First-principles data

adsorbed CH3CHOH on Cu(111); rev-vdW-DF2; closest C(ads)–Cu(surf) contact: 2.03 Å; closest O(ads)–Cu(surf) contact: 2.22 Å; longest carbon-hydrogen bond length in the adsorbate: 1.11 Å; length of the C–C bond in the adsorbed state: 1.51 Å; adsorbate C–O bond length: 1.46 Å; adsorbate O–H bond length: 0.98 Å